First-principles data

rhombohedral ordered Ga0.6Al0.4P in R3m
functional: r2SCAN+rVV10
remark: doubtful: it includes the strain energy of another functional's geometry
E_f: -0.59 eV atom⁻¹

orthorhombic TiHfN in Pmn21
functional: PET-OMat-S (machine-learned potential)
E_f: -1.30 eV atom⁻¹

TiTa2Si6 in C222
functional: r2SCAN meta-GGA
remark: doubtful: it includes the strain energy of another functional's geometry
E_f: -0.49 eV atom⁻¹

tetragonal Al2CuIr in P4/mmm
functional: PET-MAD-S 1.6 (machine-learned potential)
E_f: -0.64 eV atom⁻¹

SrPbSn2O6 in I-42m
functional: LAK
remark: doubtful: it includes the strain energy of another functional's geometry
E_f: -2.16 eV atom⁻¹

tetragonal PdSi2 in I4/mcm
functional: DFT (PBE)
remark: doubtful: it includes the strain energy of another functional's geometry
E_f: -0.10 eV atom⁻¹

tetragonal LaTiO3 (lanthanum titanium trioxide) in I4/mcm
functional: vdW-DF
E_f: -3.48 eV atom⁻¹

trigonal ordered GaSb0.25As0.75 in P3m1
functional: RPBE+D3
E_f: -0.28 eV atom⁻¹

PdAs2O6 in P-31m
functional: DFT-LDA
remark: doubtful: it includes the strain energy of another functional's geometry
E_f: -1.17 eV atom⁻¹

Fe2N3 in P-3m1
functional: PET-OMat-S (machine-learned potential)
E_f: 0.25 eV atom⁻¹

InGaNAs in Cm
functional: DFT (PBE)
remark: doubtful: it includes the strain energy of another functional's geometry
E_f: 0.01 eV atom⁻¹

eta-Sn4Au in Ccce
functional: DFT (PBE)
E_f: -0.07 eV atom⁻¹
lab value: Sn4Au (phase not stated): formation enthalpy = -9.25 kcal/mol, or -0.0802 eV/atom (298.15 K)

tetragonal ordered Al0.5Ga0.5P in P-4m2, ordered P-4m2 structure with 22% unlike-atom pairs
functional: DFT (PBEsol)
E_f: -0.49 eV atom⁻¹

hexagonal MoTiN2 in P63/mmc
functional: WC
E_f: -1.38 eV atom⁻¹

monoclinic ordered Ga1.5In0.5O3 in Cm
functional: MACE-MPA-0 (machine-learned potential)
E_f: -1.87 eV atom⁻¹

PbSc2SnO6 in P4/mmm
functional: DFT (PBEsol)
E_f: -1.97 eV atom⁻¹

orthorhombic Ti3VO8 in C222
functional: DFT (PBE)
E_f: -2.85 eV atom⁻¹

tetragonal GaZnScC2 in P-4m2
functional: DFT (PBEsol)
E_f: 0.54 eV atom⁻¹

rhombohedral MnLiF3 in R-3c
functional: DFT (PBE)
remark: not the ground state
E_f: -2.58 eV atom⁻¹

hexagonal ordered Ni2Ge0.5Si0.5 in P-6m2
functional: rSCAN
remark: doubtful: it includes the strain energy of another functional's geometry
E_f: -0.34 eV atom⁻¹

rhombohedral SnTiSi8C10 in R3m
functional: DFT (PBE)
remark: doubtful: it includes the strain energy of another functional's geometry
E_f: -0.06 eV atom⁻¹

tetragonal Fe2Sr3O5Br2 in I4/mmm
functional: PBE+D3(BJ)
E_f: -2.18 eV atom⁻¹

orthorhombic WHfSi4 in Cmmm
functional: r2SCAN+rVV10
remark: doubtful: it includes the strain energy of another functional's geometry
E_f: -0.28 eV atom⁻¹

In2Al2AsSb3 in Pmm2
functional: PET-OMat-S (machine-learned potential)
E_f: -0.16 eV atom⁻¹

trigonal MoWTa in P3m1
functional: DFT (PBE)
E_f: 0.29 eV atom⁻¹

Sr2InNbS6 in Pmm2
functional: DFT (PBE)
remark: doubtful: it includes the strain energy of another functional's geometry
E_f: -1.21 eV atom⁻¹

orthorhombic Ni3PtFe4 in Cmmm
functional: MACE-MPA-0 (machine-learned potential)
E_f: -0.09 eV atom⁻¹

rhombohedral ordered Mg0.2Zn0.8S in R3m
functional: PET-OMat-S (machine-learned potential)
E_f: -0.93 eV atom⁻¹

hexagonal CdNaP in P63mc
functional: PET-MAD-S 1.6 (machine-learned potential)
E_f: -0.38 eV atom⁻¹

monoclinic Ru3Mo3P2 in Pm
functional: DFT-LDA
E_f: -0.17 eV atom⁻¹

rhombohedral AlGa5N6 in R3
functional: MACE-MPA-0+D3(BJ) (machine-learned potential)
E_f: -0.79 eV atom⁻¹

trigonal Cd6S2Se3Te in P31m
functional: PBE+D3
remark: doubtful: it includes the strain energy of another functional's geometry
E_f: -0.60 eV atom⁻¹